First-principles data

Compound  Symmetry  Theory  Remark  Formation energy [eV/atom]
S2 Se4 Ta1 W2  P3m1  r²SCAN+rVV10  -  -0.6
HgCd4SSe4  R3m  r2SCAN  -  -0.7
Mo1 Se4 Ti1  Cmm2  PET-MAD-S 1.6 (machine-learned potential)  doubtful: it includes the strain energy of another functional's geometry  -0.9
ZnPd2Ag  Fm-3m  RPA@r²SCAN  -  -0.3
Ge5 Hg6 In2 Sn3 Sr4  Fmm2  PET-MAD-S 1.6 (machine-learned potential)  -  -0.3
Al5 Co1 Ru4  P4/mmm  r2SCAN  -  -0.7
B1 C1 Mn4  P4/mbm  r2SCAN  -  0.1
In1 S1 Sc3 Te5  Cm  optB88-vdW  -  -1.2
RhTi4Al5  P4/mmm  LDA  doubtful: it includes the strain energy of another functional's geometry  -0.5
Ba4 Br10 Pb1  I4/m  PET-OMat-S (machine-learned potential)  -  -2.1
Ag1 Mg1 Pt3 Si1  R3m  LDA  doubtful: it includes the strain energy of another functional's geometry  -0.6
Be1 Cu2 Se4 Ti1  I-42m  PBEsol  -  -0.6
Se2 Zr1  R-3m  RPA@r²SCAN  -  -1.5
C5H10N2O2  C2/c  r²SCAN+D3(BJ)  -  -0.3
Ag7Cu  Pmmm  vdW-DF-cx  doubtful: it includes the strain energy of another functional's geometry  0.0
HfCd  P4/nmm  vdW-DF2  -  0.0